Computed values

With PBEsol, we obtain for CaInO6I (P312) an electron effective mass of 0.47 m_0.
Calculations on Ga3AlNAs3 (Cm) with r²SCAN (remark: without LO-TO splitting) yield a top zone-centre optical mode of 616 cm^-1.